Computed values

Mo4SeTe7 (P3m1) | r2SCAN+rVV10 | theoretical smallest direct gap 0.620 eV
Cd2Al2SiGeO8F2 (No. 5) | GGA-PBEsol | theoretical smallest direct gap 2.665 eV
rhombohedral Pb<sub>7</sub>Se<sub>3</sub>Te<sub>4</sub> (No. 166), under uniaxial strain of -1.6% in the [0001] direction | TM | theoretical smallest direct gap 0.691 eV
hexagonal MgPdO<sub>3</sub> (No. 194) | GGA-PBEsol | theoretical smallest direct gap 1.303 eV
antifluorite Mg<sub>2</sub>Pb | r2SCAN+D3(BJ) | theoretical smallest direct gap 0.750 eV
C22H24S4 (P-1) | DD-r2SCANH | theoretical smallest direct gap 3.876 eV
C20H8S2 (P21/c), at 1.5 GPa | DD-r2SCANH | theoretical smallest direct gap 2.875 eV
trigonal Ca<sub>2</sub>CdO<sub>3</sub> (No. 164) | GW (G0W0 from r2SCAN) | theoretical smallest direct gap 4.460 eV